compound & space group & case & functional & remark & electron affinity [eV] & experiment \\
\hline
HgZnSeTe & P3m1 & (11-20) surface, 10.8 Å film & DFT-PBEsol & - & 4.49 & - \\
Si & C2/m & (001) surface, 20.4 Å film, hydrogen-capped & DFT-PBEsol & - & 4.13 & - \\
sinoite (Si2N2O) & - & (010) surface, t_film = 11.1 Å & DFT-r2SCAN & - & 3.10 & - \\
Mo2SSe2Te & No. 11 & atomically thin sheet, 1L & PBE+D3(BJ) & doubtful & 3.70 & - \\
ferroelectric NaNO2(010) surface & - & t_film = 5.4 Å & MS2 & - & 3.66 & - \\
In2Ga3As4Sb & R3m & (11-20) surface, 6.3 Å film & DFT-PBEsol & - & 4.68 & - \\
Mo2SeS3 & Cm & sheet, 2 layers & PBE0@PBE & doubtful & 3.16 & - \\
MgZn3O4(11-20) surface & No. 156 & t_film = 8.2 Å & DFT-PBE & - & 4.16 & - \\
zincblende ZnTe(110) surface & - & t_film = 17.5 Å & DFT-r2SCAN & - & 3.34 & ZnTe (zincblende, F-43m): electron affinity = 3.53 eV \\
CuPt-ordered InGaAs2(11-20) surface & No. 160 & t_film = 6.3 Å & PBEsol+D3 & - & 4.62 & - \\
wurtzite AlN(11-20) surface & - & t_film = 9.4 Å & DFT-PBE & - & 2.87 & AlN (P63mc): electron affinity = 1.9 eV \\
MgO & Fm-3m & (001) surface, 8.4 Å film & DFT-r2SCAN & - & 1.20 & MgO (Fm-3m): electron affinity = 1 eV \\